formula	symmetry	case	functional	remark	result
silicon-I	-	H–In complex (H_i–In_Si), charge 0, C1 but nearly Cs symmetry, local vibrational mode: the highest of 2, mainly a stretch of Si-H	PBEsol at r2SCAN's lattice	rough, as the stretch pulls hard on its neighbours	harmonic frequency calculated in the 64-atom host supercell with one k-point 2049 1/cm
α-quartz SiO2	P3221	B on Si's site next to interstitial Cu, charge 0, C1 symmetry, local vibrational mode: the 3rd highest of 4, mostly of atoms other than the defect's B, in a phonon gap	r2SCAN	its lab check passed, but had no case like this	wave number within the harmonic approximation 942 1/cm; harmonic wavenumber ν̃ after ¹¹B → ¹⁰B isotope substitution of the defect boron atom 945 1/cm
β-Si3N4(0001) with NH2 and NH coverages of 6.0 and 6.0 nm⁻²	-	gain peak (mostly the antisymmetric C-H stretch of CH3 bonded to Si) in the infrared difference spectrum (after less before, reacting groups only, field normal to the surface, 20 cm-1 line width) of the step N-H* + SiMe2(NMe2)2 → N-SiMe2(NMe2)* + HNMe2, in-plane cell area of 1.5 nm²	r2SCAN+rVV10	such values missed their lab check in r2SCAN+rVV10; the product may have lower forms	wave number (harmonic) 3089 1/cm
α-alumina	-	H–C complex (H_i–C_O), charge -1, C1 symmetry, local vibrational mode: the 2nd highest of 4, a bend or wag of H across its bond to C	PBEsol at r2SCAN's lattice	-	wave number within the harmonic approximation 1144 1/cm
hydroxylated monoclinic HfO2(-111) with terminal and bridging OH densities of 2.3 and 2.3 nm⁻² respectively	-	band of the O-H stretch of weakly hydrogen-bonded OH bonded to two Hf (one mode per cell) at the reacting site after the step O-H* + HfI4 → O-HfI3* + HI, in-plane cell area of 1.3 nm²	PBEsol	such values missed their lab check in r2SCAN+rVV10; the product may have lower forms	wave number (harmonic) 3440 1/cm
4H-silicon carbide	-	H–Cl complex (H_i–Cl_C), 4H polytype, charge +1, C1 symmetry, local vibrational mode: the 3rd highest of 3, a bend or wag of H across its bond to Si	PBEsol at r2SCAN's lattice	-	wave number within the harmonic approximation 1251 1/cm